Calculated properties

otherwise H-covered Si(001)-2×1, gain peak (mostly the symmetric Ge-H stretch of GeH3 bonded to Ge) in the infrared difference spectrum (after less before, reacting groups only, field normal to the surface, 20 cm-1 line width) of the step Ge2H6(g) → GeH3* + GeH3* (at the two atoms of one dimer (bare Ge and bare Ge)), 2.4 nm² cell by r²SCAN+rVV10 (remark: the product may have lower forms) -> harmonic wavenumber 2122 cm-1
zincite (ZnO), complex formed by a substitutional Li impurity at the Zn site and H in an interstitial position, charge 0, C3v symmetry, local vibrational mode: the highest of 5, mainly a stretch of O-H by PBEsol at r²SCAN's lattice -> harmonic wavenumber 3588 cm-1